Formula	Symmetry	Theory	Density of states within about 0.4 eV of the Fermi energy [states/eV per atom]	G_Hill [GPa]	VRH-averaged elastic modulus E [GPa]	Highest zone-center phonon frequency of the computed cell [cm⁻¹]	Enthalpy of mixing ΔH_mix from the P4/nmm end members FeAlGe and FeGaGe [meV per atom]	Polycrystalline Poisson's ratio ν (Hill average)
Ga3AlFe4Ge4	I4mm	DFT (PBEsol)	0.622	84.96	213.1	361.4	-0.098	0.254